crystal & system & theory & remark & binding energy of the Mo 3d5/2 photoemission line (zero at the Fermi level, calibrated using one measured line) [eV] & Mo 3d5/2 binding energy shift relative to the substrate peak [eV] & ΔBE_initial(Mo 3d5/2) vs. substrate peak [eV] & Mo 3d5/2 XPS shift due to final-state effects, measured from the substrate's own peak [eV] \\
\hline
clean Mo(110) & surface Mo atom (bonded to H and 10 Mo, and to B of the adsorbate; 0.1 Å above the adsorbate-free surface's top heavy atom; one of 3 alike) beside the adsorbed product of the step BH3 → BH2* + H*, surface coverage 0.89 nm⁻² & r2SCAN ΔSCF on r2SCAN+rVV10 geometries & its lab check passed, but had no case like this; the product may have lower forms & 227.84 & -0.06 & 0.00 & -0.06 \\